layered hexagonal (held flat) AlN with Ca on 4.17% of the cation sites and Sn on 4.17% of the cation sites, stress-free, one quasi-random Al44Ca2Sn2N48 cell; r2SCAN+rVV10; average effective coordination number of N 4.5; average length of bonds to N 1.961 Å
ZB AlN containing 16.7% calcium and 16.7% germanium (cation basis), zero stress, one Al32Ca8Ge8N48 special quasirandom structure (SQS); r2SCAN+rVV10; average effective coordination number of N 3.5; average length of bonds to N 1.909 Å
layered hexagonal (held flat) AlN with Mg on 25% of the cation sites and Ta on 12.5% of the cation sites, clamped to the wurtzite phase's (0001) plane at -3% biaxial strain, one quasi-random Al30Mg12Ta6N48 cell; r2SCAN+rVV10; average effective coordination number of N 3.4; average length of bonds to N 1.828 Å
rock salt GaN with Zn on 25% of the cation sites and Ge on 25% of the cation sites, stress-free, one quasi-random Ga24Zn12Ge12N48 cell; r2SCAN+rVV10; average effective coordination number of N 5.7; average length of bonds to N 2.096 Å
cubic rocksalt (B1) GaN with beryllium and hafnium substituting 25% and 25% of the cations, respectively, zero stress, one Ga24Be12Hf12N48 special quasirandom structure (SQS); r2SCAN+rVV10; average effective coordination number of N 3.7; average length of bonds to N 1.953 Å